Simulation summary

monoclinic Sc6GeTe2S3 [C2, no. 5] by r2SCAN+SOC (remark: doubtful: it includes the strain energy of another functional's geometry) -> enthalpy of mixing ΔH_mix from the C2/m end members Sc6GeS5 and Sc6GeTe5 71.52 meV per atom
monoclinic Sc6GeTe3S2 [C2, no. 5] by r2SCAN+SOC (remark: doubtful: it includes the strain energy of another functional's geometry) -> enthalpy of mixing ΔH_mix from the C2/m end members Sc6GeS5 and Sc6GeTe5 53.39 meV per atom